DFT results

vdW-DF run on AgYCaSrSe4 (P2/m, #10) finished: electron effective mass m* = 0.49 m₀
GAM run on ZnYPS, neutral phosphorus antisite on the sulfur site in a sheet, 32-site supercell (remark: doubtful: differences from other cells or methods may come from unequal k-meshes, smearings or other settings) finished: largest local magnetic moment (spin contribution) = 0.292 Bohr magnetons
SevenNet-l3i5 (machine-learned potential) run on Bi2RuNaO6 (P21/c, #14), (001) surface, 4.0 Å slab (remark: not the ground state) finished: γ_surf = 0.62 J/m2
r²SCAN run on Zr3GeO (Cmcm, #63), (100) surface, 5.3 Å slab finished: E_vac − EF = 3.30 eV
r²SCAN+rVV10 run on Ni2Pd (P-3m1, #164), (0001) surface, 12.4 Å slab (remark: doubtful: it includes the strain energy of another functional's geometry) finished: γ_surf = 1.57 J/m2
LDA run on AlTi2C MAX phase (P63/mmc, #194) finished: density of states within about 0.4 eV of the Fermi energy = 0.413 states/eV per atom
r²SCAN run on BiSrLi (Pnma, #62), (100) surface, 4.0 Å slab finished: IP = 2.77 eV
r²SCAN run on AuY15O24 (R-3, #148) finished: calculated energy separation between the highest filled and lowest empty states = 1.161 eV
PBEsol run on ordered Ba0.5Sr0.5SeO3 (R-3, #148), neutral oxygen interstitial, 30-atom host supercell, chemical potentials taken from the elemental phases finished: formation energy E_f = -0.75 eV
PBEsol run on Fe2Al3 (I4/mmm) finished: ΔHf = -0.36 eV atom⁻¹
rVV10 run on Sr3Au2Pb4 (C2/m) (remark: doubtful: it includes the strain energy of another functional's geometry) finished: ΔHf = -0.49 eV atom⁻¹
r²SCAN+rVV10 run on epsilon-Al8Fe5, substitutional platinum impurity at the iron site (12-fold site), 1 out of 10 finished: density of states within about 0.4 eV of the Fermi energy = 0.389 states/eV per atom, degree of spin polarisation around EF = -35.42 %, net magnetic moment of the simulation cell (spin only) = 14.98 Bohr magnetons, largest local magnetic moment (spin contribution) = 2.307 Bohr magnetons
r²SCAN run on Mg3Pt2PdGa3 (P-62m), (10-10) surface, 18.1 Å film finished: mean nearest-neighbor separation = 2.604 Å, separation of the film's two opposite outermost atomic planes = 16.50 Å, shortest interatomic distance = 2.488 Å
HSE06 run on Ta4SiC2 (Cmcm, #63), neutral hydrogen interstitial, 42-atom host supercell, chemical potentials taken from the elemental phases (remark: doubtful: it includes the strain energy of another functional's geometry) finished: formation energy E_f = 0.45 eV
HSE06 run on NiSnSb (Pmn21), (010) surface, 10.9 Å film finished: E_vac − EF = 4.49 eV
MACE-MPA-0 (machine-learned potential) run on Mo2WGe4Si2 (Fmm2, #42) finished: lowest Γ-point phonon frequency excluding acoustic modes (imaginary reported as negative) = 98.90 cm^-1
HSE06 run on HfZrCoSi2 (C2/m), (010) surface, 7.7 Å film finished: E_vac − EF = 4.29 eV
r²SCAN+D3(BJ) run on CuAcTeO6 (P312, #149), (11-20) surface, 10.4 Å slab finished: magnetic moment per atom = 0.11 μB/atom
HSE06 run on Ta2Sr3O7 (I4/mmm, #139), substitutional bismuth impurity at the tantalum site, 1 out of 4 finished: substitution energy E_sub = 4.26 eV
r²SCAN+rVV10 run on AuRu2Nb2 (P4/mbm, #127), substitutional platinum impurity at the gold site, 1 out of 6 finished: density of states within about 0.4 eV of the Fermi energy = 0.581 states/eV per atom
r²SCAN run on HfRb2Cl6, (10-11) thin film, ~12 Å slab cut parallel to {111} of the cubic parent structure, with Tl occupying the outermost Rb sites finished: CBM depth below vacuum = 3.27 eV
r²SCAN run on Sc3BC3 (P4/mmm), (110) surface, 4.7 Å film (remark: doubtful: the gap is so narrow that the bands may be crossed or inverted) finished: calculated direct band gap = 0.107 eV
r²SCAN run on NbZr5Hf2N8 (P2/m, #10), substitutional lead impurity at the hafnium site, 1 out of 4 finished: density of states within about 0.4 eV of the Fermi energy = 0.296 states/eV per atom
PBEsol run on VRb2F2Cl4 (C2/m, #12), substitutional sulfur impurity at the chlorine site (site 1 of 2), 1 out of 16 finished: substitution energy E_sub = 1.69 eV
PBEsol run on ZnBeMg4S4Se2 (Amm2, #38) finished: atomic volume = 17.3 A^3/atom
PET-MAD-S 1.6 (machine-learned potential) run on ZnPbF6 (R-3) finished: ΔHf = -2.31 eV atom⁻¹
r²SCAN+SOC run on ZnAg4Sr (P-6m2, #187) finished: density of states within about 0.4 eV of the Fermi energy = 0.359 states/eV per atom
HSE06 run on In4Al3P4As3 (Cm), Sb substituting for P (site 3 of 4), 1 in 12 (remark: doubtful: it includes the strain energy of another functional's geometry) finished: substitution energy E_sub = 0.92 eV
HSE06 run on PbFrSb (C2/m, #12), (010) surface, 9.2 Å slab finished: CBM depth below vacuum = 2.87 eV
SevenNet-0+D3(BJ) (machine-learned potential) run on ThCaBr6 (Pmma, #51) finished: atomic volume = 28.8 A^3/atom
MS0 run on Zn2MgS2Te (Imm2, #44), (100) surface, 10.0 Å slab finished: calculated band gap = 2.03 eV
MEAM (force field) run on Ni2Pt (C2/m, #12) finished: atomic volume = 12.3 A^3/atom